DFT results

Task: estimate the PBE result for a 2D form of S1 Te1 W1 (bilayer, 180° twist, S on top of W).
Answer: calculated energy band gap 0.00 eV